Computed values

Q: What does r2SCAN + Boltzmann transport with a constant relaxation time give for monoclinic PtIn (space group C2/m) (structure optimized with r2SCAN, axes chosen so that a > c > b) (remark: this method missed its lab check on Hall coefficients for a constant mean free path; so anisotropic that a polycrystal's value can lie far from the mean)?
A: The ordinary Hall coefficient R0 in the weak-field limit at 295 K, averaged over directions (negative for electron-like carriers) is 1.67 ×10⁻¹⁰ m³/C.

Task: estimate the r2SCAN + SOC + Boltzmann transport with a constant mean free path result for orthorhombic SrNiGe (space group Pnma) (r²SCAN geometry, b < a < c setting) (remark: the same calculation in r2SCAN missed its lab check; so anisotropic that a polycrystal's value can lie far from the mean).
Answer: low-field ordinary Hall constant at 295 K for a field applied along the a direction (positive if hole-like) -1.39 ×10⁻¹⁰ m³/C, initial slope dρ_H/dB of the ordinary Hall resistivity for B ∥ b at 295 K (negative if electron-like) -2.17 ×10⁻¹⁰ m³/C, low-field ordinary Hall coefficient RH at 295 K for B ∥ c -5.04 ×10⁻¹⁰ m³/C and ordinary Hall coefficient R0 in the weak-field limit at 295 K, averaged over directions (negative for electron-like carriers) -2.87 ×10⁻¹⁰ m³/C

Q: What does LAK + Boltzmann transport with a constant relaxation time give for monoclinic La4C5Cl2 (space group C2/m) (structure optimized with r2SCAN, axes chosen so that a > c > b) (remark: the same calculation in r2SCAN missed its lab check on Hall coefficients for a constant mean free path)?
A: The ordinary Hall coefficient R0 in the weak-field limit at 295 K, averaged over directions (negative for electron-like carriers) is -8.28 ×10⁻¹⁰ m³/C.

Task: estimate the r2SCAN + SOC + Boltzmann transport with a constant relaxation time result for KSn2 (space group P63/mmc) (r2SCAN structure) (remark: the same calculation in r2SCAN missed its lab check on Hall coefficients for a constant mean free path).
Answer: low-field ordinary Hall constant at 295 K for a field applied along the a direction (positive if hole-like) -0.143 ×10⁻¹⁰ m³/C, low-field ordinary Hall coefficient RH at 295 K for B ∥ c -4.06 ×10⁻¹⁰ m³/C and ordinary Hall coefficient R0 in the weak-field limit at 295 K, averaged over directions (negative for electron-like carriers) -1.45 ×10⁻¹⁰ m³/C

Q: What does LAK + Boltzmann transport with a constant relaxation time give for hexagonal YNi3Ga2 (space group P6/mmm) (r2SCAN-relaxed structure) (remark: the same calculation in r2SCAN missed its lab check on Hall coefficients for a constant mean free path; the mean Hall coefficient's sign depends on the scattering that is assumed; so anisotropic that a polycrystal's value can lie far from the mean)?
A: The low-field ordinary Hall constant at 295 K for a field applied along the a direction (positive if hole-like) is 0.015 ×10⁻¹⁰ m³/C, the low-field ordinary Hall coefficient RH at 295 K for B ∥ c is -1.09 ×10⁻¹⁰ m³/C and the ordinary Hall coefficient R0 in the weak-field limit at 295 K, averaged over directions (negative for electron-like carriers) is -0.352 ×10⁻¹⁰ m³/C.

Q: What does HSE06 + Boltzmann transport with a constant relaxation time give for LaIrSi3 (space group I4mm) (r2SCAN structure) (remark: the same calculation in r2SCAN missed its lab check on Hall coefficients for a constant mean free path)?
A: The low-field ordinary Hall constant at 295 K for a field applied along the a direction (positive if hole-like) is 0.861 ×10⁻¹⁰ m³/C, the low-field ordinary Hall coefficient RH at 295 K for B ∥ c is 3.01 ×10⁻¹⁰ m³/C and the ordinary Hall coefficient R0 in the weak-field limit at 295 K, averaged over directions (negative for electron-like carriers) is 1.58 ×10⁻¹⁰ m³/C.

Task: estimate the r2SCAN + Boltzmann transport with a constant mean free path result for Nb3Al2C (space group P4132) (r2SCAN structure) (remark: this method missed its lab check).
Answer: ordinary Hall coefficient for ωcτ ≪ 1 at 295 K (RH < 0 for electrons) -13.0 ×10⁻¹⁰ m³/C

Q: What does PBEsol + Boltzmann transport with a constant relaxation time give for orthorhombic SrPtSn (space group Pnma) (r²SCAN geometry, b < a < c setting) (remark: the same calculation in r2SCAN missed its lab check on Hall coefficients for a constant mean free path; the mean Hall coefficient's sign depends on the scattering that is assumed)?
A: The low-field ordinary Hall constant at 295 K for a field applied along the a direction (positive if hole-like) is 5.31 ×10⁻¹⁰ m³/C, the initial slope dρ_H/dB of the ordinary Hall resistivity for B ∥ b at 295 K (negative if electron-like) is -2.23 ×10⁻¹⁰ m³/C, the low-field ordinary Hall coefficient RH at 295 K for B ∥ c is 2.92 ×10⁻¹⁰ m³/C and the ordinary Hall coefficient R0 in the weak-field limit at 295 K, averaged over directions (negative for electron-like carriers) is 2.00 ×10⁻¹⁰ m³/C.

Q: What does LAK + Boltzmann transport with a constant mean free path give for LuNiAl (space group P-62m) (r2SCAN structure) (remark: the same calculation in r2SCAN missed its lab check; a component's sign depends on the scattering that is assumed; so anisotropic that a polycrystal's value can lie far from the mean)?
A: The low-field ordinary Hall constant at 295 K for a field applied along the a direction (positive if hole-like) is 0.709 ×10⁻¹⁰ m³/C, the low-field ordinary Hall coefficient RH at 295 K for B ∥ c is -0.368 ×10⁻¹⁰ m³/C and the ordinary Hall coefficient R0 in the weak-field limit at 295 K, averaged over directions (negative for electron-like carriers) is 0.350 ×10⁻¹⁰ m³/C.

Q: What does r2SCAN + Boltzmann transport with a constant mean free path give for NiAs-type RhBi (r2SCAN-relaxed structure) (remark: this method missed its lab check; the lattice has imaginary phonons at 295 K in one or more functionals; the mean Hall coefficient's sign depends on the scattering that is assumed; the bands' parts of the mean Hall coefficient nearly cancel, so unequal scattering could change even its sign)?
A: The low-field ordinary Hall constant at 295 K for a field applied along the a direction (positive if hole-like) is -0.246 ×10⁻¹⁰ m³/C, the low-field ordinary Hall coefficient RH at 295 K for B ∥ c is 0.359 ×10⁻¹⁰ m³/C and the ordinary Hall coefficient R0 in the weak-field limit at 295 K, averaged over directions (negative for electron-like carriers) is -0.044 ×10⁻¹⁰ m³/C.

Q: What does r2SCAN + Boltzmann transport with a constant relaxation time give for cubic WAl12 (space group Im-3) (r2SCAN-relaxed structure) (remark: this method missed its lab check on Hall coefficients for a constant mean free path)?
A: The ordinary Hall coefficient for ωcτ ≪ 1 at 295 K (RH < 0 for electrons) is -4.79 ×10⁻¹⁰ m³/C.

Q: What does r2SCAN + Boltzmann transport with a constant relaxation time give for hexagonal YPt2B (space group P6_222) (r2SCAN-relaxed structure) (remark: this method missed its lab check on Hall coefficients for a constant mean free path; the mean Hall coefficient's sign depends on the scattering that is assumed)?
A: The low-field ordinary Hall constant at 295 K for a field applied along the a direction (positive if hole-like) is -32.2 ×10⁻¹⁰ m³/C, the low-field ordinary Hall coefficient RH at 295 K for B ∥ c is -40.4 ×10⁻¹⁰ m³/C and the ordinary Hall coefficient R0 in the weak-field limit at 295 K, averaged over directions (negative for electron-like carriers) is -35.0 ×10⁻¹⁰ m³/C.

Q: What does LAK + Boltzmann transport with a constant mean free path give for alpha-ThSi2-type LaGe2 (space group I41/amd) (r2SCAN structure) (remark: the same calculation in r2SCAN missed its lab check)?
A: The low-field ordinary Hall constant at 295 K for a field applied along the a direction (positive if hole-like) is -2.50 ×10⁻¹⁰ m³/C, the low-field ordinary Hall coefficient RH at 295 K for B ∥ c is -10.9 ×10⁻¹⁰ m³/C and the ordinary Hall coefficient R0 in the weak-field limit at 295 K, averaged over directions (negative for electron-like carriers) is -5.32 ×10⁻¹⁰ m³/C.

Task: estimate the HSE06 + Boltzmann transport with a constant relaxation time result for orthorhombic BaIrIn4 (space group Pmma) (structure optimized with r2SCAN, axes chosen so that a > c > b) (remark: the same calculation in r2SCAN missed its lab check on Hall coefficients for a constant mean free path).
Answer: low-field ordinary Hall constant at 295 K for a field applied along the a direction (positive if hole-like) 8.95 ×10⁻¹⁰ m³/C, initial slope dρ_H/dB of the ordinary Hall resistivity for B ∥ b at 295 K (negative if electron-like) 14.6 ×10⁻¹⁰ m³/C, low-field ordinary Hall coefficient RH at 295 K for B ∥ c 7.35 ×10⁻¹⁰ m³/C and ordinary Hall coefficient R0 in the weak-field limit at 295 K, averaged over directions (negative for electron-like carriers) 10.3 ×10⁻¹⁰ m³/C

Q: What does HSE06 + Boltzmann transport with a constant mean free path give for hexagonal Ti3Rh2In3 (space group P-62m) (r2SCAN-relaxed structure) (remark: the same calculation in r2SCAN missed its lab check; a component's sign depends on the scattering that is assumed; so anisotropic that a polycrystal's value can lie far from the mean)?
A: The low-field ordinary Hall constant at 295 K for a field applied along the a direction (positive if hole-like) is -2.67 ×10⁻¹⁰ m³/C, the low-field ordinary Hall coefficient RH at 295 K for B ∥ c is -19.7 ×10⁻¹⁰ m³/C and the ordinary Hall coefficient R0 in the weak-field limit at 295 K, averaged over directions (negative for electron-like carriers) is -8.36 ×10⁻¹⁰ m³/C.

Task: estimate the r2SCAN + Boltzmann transport with a constant relaxation time result for ZrRuP (space group Pnma) (r2SCAN structure, axes b < a < c) (remark: this method missed its lab check on Hall coefficients for a constant mean free path).
Answer: low-field ordinary Hall constant at 295 K for a field applied along the a direction (positive if hole-like) -0.876 ×10⁻¹⁰ m³/C, initial slope dρ_H/dB of the ordinary Hall resistivity for B ∥ b at 295 K (negative if electron-like) 0.267 ×10⁻¹⁰ m³/C, low-field ordinary Hall coefficient RH at 295 K for B ∥ c -0.500 ×10⁻¹⁰ m³/C and ordinary Hall coefficient R0 in the weak-field limit at 295 K, averaged over directions (negative for electron-like carriers) -0.369 ×10⁻¹⁰ m³/C

Task: estimate the HSE06 + Boltzmann transport with a constant mean free path result for cubic LiAg2Ge (space group Fm-3m) (r2SCAN-relaxed structure) (remark: the same calculation in r2SCAN missed its lab check).
Answer: ordinary Hall coefficient for ωcτ ≪ 1 at 295 K (RH < 0 for electrons) 2.06 ×10⁻¹⁰ m³/C

Q: What does PBEsol + Boltzmann transport with a constant mean free path give for orthorhombic Y11Ni4In9 (space group Cmmm) (r2SCAN-relaxed structure, c < a < b) (remark: the same calculation in r2SCAN missed its lab check; the mean Hall coefficient's sign depends on the scattering that is assumed; so anisotropic that a polycrystal's value can lie far from the mean)?
A: The low-field ordinary Hall constant at 295 K for a field applied along the a direction (positive if hole-like) is -2.25 ×10⁻¹⁰ m³/C, the initial slope dρ_H/dB of the ordinary Hall resistivity for B ∥ b at 295 K (negative if electron-like) is -3.65 ×10⁻¹⁰ m³/C, the low-field ordinary Hall coefficient RH at 295 K for B ∥ c is 18.3 ×10⁻¹⁰ m³/C and the ordinary Hall coefficient R0 in the weak-field limit at 295 K, averaged over directions (negative for electron-like carriers) is 4.15 ×10⁻¹⁰ m³/C.

Q: What does LAK + Boltzmann transport with a constant mean free path give for FeB-type YNi (space group Pnma) (r2SCAN structure, axes b < c < a) (remark: the same calculation in r2SCAN missed its lab check; a component's sign depends on the scattering that is assumed; so anisotropic that a polycrystal's value can lie far from the mean)?
A: The low-field ordinary Hall constant at 295 K for a field applied along the a direction (positive if hole-like) is -0.326 ×10⁻¹⁰ m³/C, the initial slope dρ_H/dB of the ordinary Hall resistivity for B ∥ b at 295 K (negative if electron-like) is -0.825 ×10⁻¹⁰ m³/C, the low-field ordinary Hall coefficient RH at 295 K for B ∥ c is 1.55 ×10⁻¹⁰ m³/C and the ordinary Hall coefficient R0 in the weak-field limit at 295 K, averaged over directions (negative for electron-like carriers) is 0.135 ×10⁻¹⁰ m³/C.

Task: estimate the r2SCAN + Boltzmann transport with a constant mean free path result for tetragonal CaNi2As2 (space group I4/mmm) (r2SCAN-relaxed structure) (remark: this method missed its lab check).
Answer: low-field ordinary Hall constant at 295 K for a field applied along the a direction (positive if hole-like) 1.67 ×10⁻¹⁰ m³/C, low-field ordinary Hall coefficient RH at 295 K for B ∥ c -0.343 ×10⁻¹⁰ m³/C and ordinary Hall coefficient R0 in the weak-field limit at 295 K, averaged over directions (negative for electron-like carriers) 1.00 ×10⁻¹⁰ m³/C

Q: What does LAK + Boltzmann transport with a constant mean free path give for Pd2Zn (space group Pnma) (r2SCAN structure, axes b < a < c) (remark: the same calculation in r2SCAN missed its lab check)?
A: The low-field ordinary Hall constant at 295 K for a field applied along the a direction (positive if hole-like) is -5.54 ×10⁻¹⁰ m³/C, the initial slope dρ_H/dB of the ordinary Hall resistivity for B ∥ b at 295 K (negative if electron-like) is -1.87 ×10⁻¹⁰ m³/C, the low-field ordinary Hall coefficient RH at 295 K for B ∥ c is 0.874 ×10⁻¹⁰ m³/C and the ordinary Hall coefficient R0 in the weak-field limit at 295 K, averaged over directions (negative for electron-like carriers) is -2.18 ×10⁻¹⁰ m³/C.

Q: What does r2SCAN + Boltzmann transport with a constant mean free path give for B2 ScPt (space group Pm-3m) (r2SCAN structure) (remark: this method missed its lab check; the lattice has imaginary phonons at 295 K in one or more functionals; the bands' parts of the mean Hall coefficient nearly cancel, so unequal scattering could change even its sign)?
A: The ordinary Hall coefficient for ωcτ ≪ 1 at 295 K (RH < 0 for electrons) is -0.190 ×10⁻¹⁰ m³/C.

Q: What does HSE06 + Boltzmann transport with a constant relaxation time give for orthorhombic La2Au (space group Pnma) (r²SCAN geometry, b < a < c setting) (remark: the same calculation in r2SCAN missed its lab check on Hall coefficients for a constant mean free path; a component's sign depends on the scattering that is assumed; so anisotropic that a polycrystal's value can lie far from the mean)?
A: The low-field ordinary Hall constant at 295 K for a field applied along the a direction (positive if hole-like) is 3.13 ×10⁻¹⁰ m³/C, the initial slope dρ_H/dB of the ordinary Hall resistivity for B ∥ b at 295 K (negative if electron-like) is 6.03 ×10⁻¹⁰ m³/C, the low-field ordinary Hall coefficient RH at 295 K for B ∥ c is 0.414 ×10⁻¹⁰ m³/C and the ordinary Hall coefficient R0 in the weak-field limit at 295 K, averaged over directions (negative for electron-like carriers) is 3.19 ×10⁻¹⁰ m³/C.

Q: What does PBEsol + Boltzmann transport with a constant relaxation time give for tetragonal ZrGeSb (space group P4/nmm) (r2SCAN-relaxed structure) (remark: the same calculation in r2SCAN missed its lab check on Hall coefficients for a constant mean free path; a component's sign depends on the scattering that is assumed; so anisotropic that a polycrystal's value can lie far from the mean)?
A: The low-field ordinary Hall constant at 295 K for a field applied along the a direction (positive if hole-like) is -1.24 ×10⁻¹⁰ m³/C, the low-field ordinary Hall coefficient RH at 295 K for B ∥ c is 2.59 ×10⁻¹⁰ m³/C and the ordinary Hall coefficient R0 in the weak-field limit at 295 K, averaged over directions (negative for electron-like carriers) is 0.040 ×10⁻¹⁰ m³/C.